Computed values

Compound	Symmetry	System	Method	Remark	Result
Mg4HgTe5	R-3m	at 1 GPa	HSE	-	theoretical E_gap 0.00 eV
Ru5NiAl6	Cmmm	-	r²SCAN	-	density of states within about 0.4 eV of the Fermi energy 0.570 states/eV per atom
Hf5ZrSe8	P1	[001] axis strained uniaxially by +1%	LDA	-	density of states within about 0.4 eV of the Fermi energy 0.536 states/eV per atom
TlInCuCl2Br2	I4mm	-	r²SCAN	doubtful: it includes the strain energy of another functional's geometry	relative energy E_rel (reference: Cmcm ordering) -1.367 meV per atom